At the HSE06 level, an N vacancy near the Si₃N₄/polar-Al₀.₂₅Ga₀.₇₅N interfaces (1.4 Å into amorphous Si₃N₄ from interface 2 (N face, (0001̄), of Al₀.₂₅Ga₀.₇₅N), site bonded to 3 Si) (remark: one site in one model) shows a net spin moment (charge state 0) of 1 μB, a shortest distance across the vacancy, Si-Si (charge state 0) of 2.38 Å and a largest Hirshfeld spin of one atom, on Si (charge state 0) of 0.46 μB.